Calculated properties

With HSE06, we obtain for V_O + S near the interface of a-HfO₂ on a-In₂O₃ (d_int = 2.4 Å (in a-In₂O₃, from interface #1)) (remark: one site in one model; its depth differs with its charge) a total spin magnetic moment (q = 0) of 0.00 μ_B, a shortest interatomic distance from the S atom to a bonded neighbour, In, charge state 0 of 2.460 Å and an IAO charge on the sulfur atom (q = 0) of -0.35 e.

With HSE06, we obtain for O_N at a two-Si-backed N dangling-bond site near the interface of Si₃N₄ with the polar faces of GaN (interface 2, GaN (0001̄) (N face)/amorphous Si₃N₄, d = 2.5 Å into the Si₃N₄) (remark: one site in one model) a total spin magnetic moment (q = -1) of 1 μ_B, a shortest interatomic distance from the O atom to a bonded neighbour, Si, charge state -1 of 1.637 Å, an IAO charge on the oxygen atom (q = -1) of -0.93 e and a maximum Hirshfeld spin moment on a single atom (Si), charge state -1 of 0.58 μ_B.

Calculations on a Si dangling bond (backed by two N and one O) with added O near the interface of Si4O5N2 on Si(001) (d_int = 4.1 Å (in a-Si₄O₅N₂, from interface #1)) with HSE06 (remark: one site in one model; the passivant also bonds to other atoms; its rebonding leaves an atom further out short of a bond) yield a total spin magnetic moment (q = +1) of 0.00 μ_B, a shortest interatomic distance from the O atom to a bonded neighbour, Si, charge state +1 of 1.642 Å and an IAO charge on the oxygen atom (q = +1) of -0.92 e.

With HSE06, we obtain for interstitial C close to the interfaces between SiO₂ and both polar basal faces of 4H-SiC (model 3) (4.9 Å from interface 1 on the amorphous SiO₂ side, Si face (0001) of 4H-SiC, q = +2: 1 O + 1 Si bonds, q = -1: 1 O + 2 Si bonds) (remark: one site in one model) a total spin magnetic moment (q = -1) of 1 μ_B, a shortest interatomic distance from the C atom to a bonded neighbour, O, charge state -1 of 1.321 Å, an IAO charge on the carbon atom (q = -1) of -0.50 e and a maximum Hirshfeld spin moment on a single atom (C), charge state -1 of 0.47 μ_B.

Calculations on a single CO molecule on freestanding single-layer 1H-MoS₂ with a one-ring pore removing three Mo and three S columns (chemisorbed) with rev-vdW-DF2 on r2SCAN+rVV10 geometries (remark: one such state, which may not be the lowest) yield a M_tot (spin) of 2 μ_B.

Calculations on O_i near the interface between amorphous Al₂O₃ and β-Ga₂O₃(2̄01) (4.2 Å into the β-Ga2O3 from interface 1, bonded to 2 O at charge +2, bonded to 3 Ga at charge -2) with HSE06 (remark: one site in one model) yield a total spin magnetic moment (q = 0) of 0.00 μ_B, a shortest bond length of the O atom, to O, charge state 0 of 1.414 Å and an IAO charge on the oxygen atom (q = 0) of -0.42 e.

Calculations on V_O defect in the interface region of a-HfO₂ on a-Al₂O₃ (layer: amorphous HfO₂, distance from interface 1: 4.1 Å, bonded atoms: 3 Hf) with HSE06 (remark: one site in one model) yield a total spin magnetic moment (q = +2) of 0.00 μ_B and a shortest Hf–Hf internuclear distance across the vacancy with defect charge q = +2 of 4.15 Å.

Calculations on O vacancy with added N near the amorphous HfO₂/amorphous SiO₂ interface (model 2) (d_int = 0.3 Å (in a-HfO₂, from interface #1)) with HSE06 (remark: one site in one model; the passivant doesn't stay bonded at the defect; its depth differs with its charge) yield a total spin magnetic moment (q = +5) of 0.00 μ_B, a shortest interatomic distance from the N atom to a bonded neighbour, O, charge state +5 of 1.091 Å and an IAO charge on the nitrogen atom (q = +5) of 0.35 e.